Formula, Symmetry, Case, Functional, Remark, Result
Si(111) with a single fluorine atom chemisorbed on each first-layer silicon atom, -, "etch step (*Si)SiF3 + HCl(g) → *SiH + SiClF3(g) (HCl breaking the last Si-Si back bond; once the site has reacted with 2 F2), 1.15 nm² supercell", r²SCAN+rVV10, an adsorbed atom starts beneath the surface; may include the relief of strain in an etched pit; other bonds change too; the product probably lies well above its usual form, "change in the cell's outward dipole (after the step, with any gaseous product gone, from the surface before the step) 0.13 e Å"
bare (110) face of NiAl, -, "reaction [C6H6N]* + HfCl4 → Cl* + [C6H6N]HfCl3 at a full inhibitor layer of aniline (bound by aniline → C6H6N* + ½ H2; 4.3 per nm²), less one molecule per cell,, 0.92 nm² surface unit cell", optB88-vdW//r²SCAN+rVV10, not checked against measurements, reaction energy (from the separated reactants to the adsorbed products) -1.05 eV; reaction energy (from the separated reactants to the separated products) 0.28 eV
HfO4Zr, "Pc, no. 7", "F_O-Al_Zr complex, polar orthorhombic phase, Hf and Zr in alternate (001) planes, charge 0, on the O site with 2 Zr at 2.04 to 2.16 Å and 1 Hf at 2.13 Å, atom: F with 1 Al at 1.98 Å, 1 Hf at 2.39 Å, 1 Zr at 2.44 Å and 1 O at 2.54 Å, part of the defect", PBEsol ΔSCF on r²SCAN geometries, "such values missed their lab check, which had only other elements", core-level F 1s binding-energy shift (relative to F on O's site at charge +1) -0.73 eV
B solute at the fcc Ir Σ7 (321)[-111] STGB, -, "interstitial occupancy, solute areal density of 1.21×10¹⁴ cm⁻²", DFT (r2SCAN), -, "shortest B-Ir distance 2.17 Å; Bader charge of the B solute 0.28 e; expansion normal to the boundary, relative to the clean one 0.04 Å"
Al2Cu, "I4/mcm, no. 140", "freestanding 1-nm-diameter nanowire oriented along the [100] direction, Al22Cu11 per period, 33 atoms in total", DFT (r2SCAN), partly reconstructed from the ideal cut, mean change in bond length on relaxing from the ideal cut -1.1 %; largest distance between nuclei across the wire 9.8 Å
hydrogen transfer from adsorbed CH3CH2CH2C to the Si-terminated (10-11) surface of hexagonal MoSi2 to form adsorbed CH3CH2CHC, -, -, rev-vdW-DF2, -, C-H distance in the transition state (breaking bond) 1.51 Å; magnitude of the transition state's imaginary frequency (rigid slab) 596 cm-1; net Bader charge on the adsorbate in the transition state -1.63 e; zero-point correction to the forward barrier -0.15 eV
"O-transfer step from adsorbed CFO to the Rh(111) surface, CFO* → CF* + O*", -, -, harmonic transition-state theory on RPBE//rev-vdW-DF2, -, "log10 of the forward rate constant in s⁻¹ (200 °C) -5.0; log10 of the forward rate constant in s⁻¹ (300 °C) -2.0; log10 of the forward rate constant in s⁻¹ (400 °C) 0.2; log10 of the backward rate constant in s⁻¹ (300 °C, per site at unit coverages) -2.3"
Hf, P63/mmc, "Co migration by the vacancy mechanism, on Hf's site, paired with a vacancy of Hf", DFT (r2SCAN), -, magnetic moment of Co (at the transition state) 1.75 μB; relaxation volume (at the transition state) -15.8 Å³; shortest Co-Hf distance (at the transition state) 2.49 Å
atomic C on the Al/Sc-terminated Al3Sc(111) surface, -, "1.1 C atoms/nm², most stable site", BEEF-vdW on rescaled rev-vdW-DF2 geometries, the same calculation in rev-vdW-DF2 missed its lab check on pure metals, "adsorption energy (C taken from gaseous CH4 minus 2 H2, negative if exothermic) 1.95 eV"
the reaction cyclo[C(C(CH2)2)CH(O)CHC(CH2)CHCH]* + O* → cyclo[C(C(CH2)2)CH(O)CHC(CH)CHCH]* + OH* on Ru(0001), -, -, harmonic transition-state theory on r²SCAN+rVV10//rev-vdW-DF2, the same calculation in rev-vdW-DF2 missed its lab check on barriers, "log10 of the forward rate constant in s⁻¹ (200 °C, per site at unit coverages) -8.1; log10 of the forward rate constant in s⁻¹ (300 °C, per site at unit coverages) -4.4; log10 of the forward rate constant in s⁻¹ (400 °C, per site at unit coverages) -1.7; log10 of the backward rate constant in s⁻¹ (300 °C, per site at unit coverages) 4.7"
monoclinic HfO2, "P21/c, no. 14", "Ru_i defect, spin magnetic moments of 1 and 0 μB in charge states +1 and 0, respectively", DD-r²SCAN, such values missed their lab check, vertical emission energy if radiative (electron capture at charge +1) 1.15 eV; vertical photoionization energy (electron release from charge 0) 3.03 eV
O vacancy near the interface in HfO2/SiO2/Si(110), -, "0.6 Å into the amorphous SiO2 from interface 2, the first interface of SiO2 with HfO2, at a site bonded to 2 Hf + 1 Si, Fermi level at the VBM of Si, against O2 molecules", DFT (r2SCAN), one site in one model; not converged with the cell's size; not checked against measurements, formation energy (charge +2) 4.69 eV; formation energy (charge +1) 5.78 eV
wz-GaN with a cation-site Sc concentration of 41.7%, -, "(0001) film, equibiaxial strain -1%, one SQS realization, cell contents Ga28Sc20N48", r²SCAN+rVV10, not checked against measurements, lattice constant a 3.300 Å; lattice constant c 5.246 Å
AlH(N(CH3)3)* → AlH* + N(CH3)3* on Al/Ir-terminated IrAl(110), -, -, optB88-vdW//rev-vdW-DF2, the same calculation in rev-vdW-DF2 missed its lab check; a bond is so stretched that an adsorbate may be little more than its pieces; the saddle has no imaginary mode on a rigid slab, activation barrier from the adsorbed reactant 0.71 eV
Ag, "Fm-3m, no. 225", W_Ag at the (111) intrinsic stacking fault, DFT (r2SCAN), -, Bader charge of W (on the site nearest the fault plane) 0.59 e; distance from W to its nearest atom (on the site nearest the fault plane) 2.891 Å; Bader charge of W (far from the fault) 0.60 e; distance from W to its nearest atom (far from the fault) 2.888 Å; relaxation volume (far from the fault) -0.6 Å³
clean W(110) surface, -, "reaction [C6H5N]H* + Ta(NtBu)(NMe2)3 → [C6H5N]Ta(NtBu)(NMe2)2* + HNMe2 (Ta(NtBu)(NMe2)3 = (tert-butylimido)tris(dimethylamido)tantalum) at a full inhibitor layer of aniline (bound by aniline → C6H6N* + ½ H2; 2.0 per nm²), A = 1.48 nm², P = 10 Pa", transition-state theory on r²SCAN+rVV10, not checked against measurements; with estimated vibrations, log10 of the prefactor of the reaction from the adsorbed state in s⁻¹ (250 °C) 9.1; log10 of the rate constant of the reaction from the adsorbed state in s⁻¹ (250 °C) 2.1